DFT results

r²SCAN gives Mg6Ga5Ge (Cmmm) a real part of the relative permittivity at 633 nm of -16 and an ε2 at 633 nm of 8.5.

r²SCAN predicts that Li4RhPdCd2 (P-4m2) has a real part of the relative permittivity at 633 nm of -10 and an ε2 at 633 nm of 12.